First-principles data

compound, symmetry, case, method, remark, result
monoclinic ordered Cd₀.₂₅Hg₀.₂₅Zn₀.₅S, "Cm, No. 8", uniaxial strain ∥ [010]: -0.75%, r²SCAN, without LO-TO splitting, highest-frequency Γ mode without LO–TO splitting 318 1/cm
rhombohedral Cu2 Pt3, "R-3m, No. 166", at 16 GPa, AM05, -, electronic density of states near the Fermi level (within about 0.2 eV) 0.774 states/eV per atom
monoclinic Au2 C2 N2 O1 S1, "Pm, No. 6", -, optPBE-vdW, -, theoretical bandgap energy 1.78 eV
tetragonal In3 Sc4 Te4 Y1, "I4mm, No. 107", -, LDA, doubtful: it includes the strain energy of another functional's geometry, enthalpy of mixing ΔH_mix from the P4/nmm end members YScTe and InScTe 50.66 meV atom⁻¹
SrTiPt2Sn, I-4m2, -, HSE06, -, compression modulus 111 GPa
tetragonal ordered GaP₀.₂As₀.₈, "I-4m2, No. 119", (001) in-plane biaxial strain of -0.8%, PET-MAD-S 1.6 (machine-learned potential), without LO-TO splitting, highest-frequency Γ mode without LO–TO splitting 353 1/cm
tetragonal Au1 Pd2 Zn1, "I4/mmm, No. 139", -, r2SCAN+rVV10+SOC, -, formation enthalpy -0.36 eV atom⁻¹
trigonal Al1 Ni2 Si2, "P-3m1, No. 164", -, HSE06, -, lowest ω_opt(Γ) (< 0 if imaginary) 98.24 1/cm